According to DFT-PBE, a (11-20) slab of rhombohedral Ge1 N2 Zn1 (R3m, rhombohedral) (9.7 Å film) has a conduction band minimum below the vacuum level of 5.05 eV.